First-principles data

Calculations on lithium chromium selenide (LiCrSe$_2$) (P6$_3$mc) with r²SCAN yield a formation energy of -1.11 eV per atom.
Calculations on iron iridium arsenide (FeIrAs$_4$) (P2/m) with r²SCAN (remark: the magnetic order is undecided) yield a magnetic moment of 0.00 μB per atom.
With r²SCAN, we obtain for bismuth copper tin selenide (BiCuSn$_3$Se$_5$) (P3m1) a density of 6.47 g/cm³, an energy above competing phases of 55 meV/atom, a cohesive energy of 3.22 eV/atom and a states at Fermi level of 0.01 per eV per atom.
Calculations on RbMgCuC4 (I-4m2) with DD-r2SCANH with spin-orbit coupling yield a calculated band gap of 4.94 eV.
Calculations on EuCN$_2$ (R$\bar{3}$m) with r2SCAN+rVV10 yield a magnetic moment of 1.75 μB per atom.
With r2SCAN+D4, we obtain for LiH$_2$PO$_4$ (C222) a magnetic moment of 0.00 μB per atom.
Calculations on LiBe2CrO4 (R-3m) with r2SCAN+U yield a calculated band gap of 3.81 eV.
With r²SCAN, we obtain for palladium aluminum silicide (Pd$_2$AlSi$_2$) (I4/mmm) a density of 6.16 g/cm³, a cohesive energy of 4.42 eV/atom and a states at Fermi level of 0.33 per eV per atom.